Computed values

We ran r2SCAN meta-GGA on orthorhombic AuTaO4 in Pbcm, #57 and found that its density is 9.53 g/cm³, its energy above competing phases is 96 meV/atom and its cohesive energy is 5.56 eV/atom.
We ran r2SCAN meta-GGA on hexagonal lithium iodide in P63/mmc, #194 and found that its density is 4.10 g/cm³, its energy above competing phases is 25 meV/atom and its cohesive energy is 2.78 eV/atom. Measurements on LiI (Fm-3m) find a density of 4.061 g/cm³ (single crystal, 298 K) and a cohesive energy of 544 kJ/mol, or 2.82 eV per atom (sum over several changes of state).
We ran r2SCAN meta-GGA on triclinic GeRuSiO6 in P1, #1 and found that its density is 4.93 g/cm³, its energy above competing phases is 65 meV/atom, its cohesive energy is 5.49 eV/atom and its states at Fermi level is 0.08 per eV per atom.
We ran r²SCAN+rVV10 on orthorhombic cadmium tin arsenide in Pna21, #33 and found that its density is 5.65 g/cm³, its energy above competing phases is 8 meV/atom and its cohesive energy is 2.90 eV/atom. In experiments on CdSnAs2 (chalcopyrite, I-42d), the density is 5.72 g/cm³.
When monoclinic NiIr2O5 in Cm, #8 is calculated with r²SCAN+U, the density is 10.52 g/cm³, the energy above competing phases is 46 meV/atom and the states at Fermi level is 0.36 per eV per atom.
We ran r²SCAN+rVV10 on triclinic Bi2S5 in P-1, #2 and found that its density is 5.38 g/cm³, its energy above competing phases is 35 meV/atom and its cohesive energy is 3.21 eV/atom.
When monoclinic ordered HgTe0.5Se0.5 in P2/m, #10 is calculated with r²SCAN+rVV10, the density is 8.31 g/cm³ and the cohesive energy is 1.85 eV/atom.
When CuAu2TiSe4 in P-3 is calculated with r²SCAN+rVV10, the density is 6.79 g/cm³, the energy above competing phases is 198 meV/atom, the cohesive energy is 3.80 eV/atom and the states at Fermi level is 0.61 per eV per atom.
When triclinic InTi2RuO5 in P-1, #2 is calculated with r²SCAN+U, the density is 5.98 g/cm³, the energy above competing phases is 115 meV/atom and the states at Fermi level is 0.16 per eV per atom.
We ran r²SCAN+rVV10 on monoclinic Sc2SnTe5 in Cm, #8 and found that its density is 5.70 g/cm³, its energy above competing phases is 31 meV/atom, its cohesive energy is 4.00 eV/atom and its states at Fermi level is 0.28 per eV per atom.
We ran DFT (PBEsol) on tetragonal MnFe4N5 in I-4m2, #119 and found that its density is 6.33 g/cm³, its energy above competing phases is 3 meV/atom and its states at Fermi level is 0.75 per eV per atom.
When triclinic CaAlC2 in P1, #1 is calculated with r²SCAN+rVV10, the density is 2.86 g/cm³, the energy above competing phases is 70 meV/atom and the cohesive energy is 5.60 eV/atom.